Calculated properties

According to r²SCAN, tetragonal TaNiO4 [#109] has a bulk modulus of 203 GPa.
At the r²SCAN level, the (11-21) surface of C36 NbZn2 [P63/mmc] shows a surface energy of 2.14 J/m².
At the r²SCAN+rVV10 level, the (100) surface of skutterudite CoAs3 [Im-3] (no spin) shows a surface energy of 1.39 J/m².
At the r²SCAN level, orthorhombic AlFeMn2 [#44] shows a bulk modulus of 105 GPa.